DFT results

Formula  System  Functional  Remark  Result
AlAs  vacancy-beryllium pair (VAs–BeAl), charge +2, atom: Al with 3 As at 2.39 Å, 3.0 Å from the defect  PBEsol ΔSCF on r2SCAN geometries  such values missed their lab check, which had only other elements; one k-point can split like atoms by about 0.3 eV  core-level Al 2p binding-energy shift (relative to the perfect crystal) 1.06 eV
Al₂O₃/Ge(001)  Al atom (bonded to 4 O at 1.87 to 2.08 Å; 1.7 Å from the defect's centre; 5.1 Å into the amorphous Al2O3 from the interface) at an O vacancy (charge 0; 3.5 Å into the amorphous Al2O3 from the interface) in a stack  r2SCAN ΔSCF on HSE06 geometries  atoms' shifts narrowly missed their lab check; one small model of the interface; the frozen core made Al's shifts 12% off in test molecules  core-level Al 2p binding-energy shift (relative to the mean line inside the amorphous Al2O3 without the defect) -0.28 eV
amorphous Al2O3 on amorphous SiO2  Al atom (bonded to 4 O at 1.75 to 1.94 Å and 1 Al at 2.67 Å; 2.7 Å from the defect's centre; 5.3 Å into the amorphous Al2O3 from the interface) at an O vacancy (charge -2; 5.2 Å into the amorphous Al2O3 from the interface) in a stack  HSE06 ΔSCF  atoms' shifts narrowly missed their lab check; one small model of the interface; the frozen core made Al's shifts 12% off in test molecules  core-level Al 2p binding-energy shift (relative to the same atom without the defect) -2.16 eV
amorphous Al2O3 on amorphous InGa3Zn2O8  Al atom (bonded to 5 O at 1.78 to 2.02 Å; 4.0 Å from the defect's centre; 0.1 Å into the amorphous InGa3Zn2O8 from the interface) at an O vacancy with added S (charge +6; 0.3 Å into the amorphous InGa3Zn2O8 from the interface) in a stack  HSE06 ΔSCF  atoms' shifts narrowly missed their lab check; one small model of the interface; includes a wider rearrangement of the stack; an unsure alignment; atoms move off their sites; the passivant doesn't stay bonded at the defect; the frozen core made Al's shifts 12% off in test molecules  core-level Al 2p binding-energy shift (relative to the same atom without the defect) 1.10 eV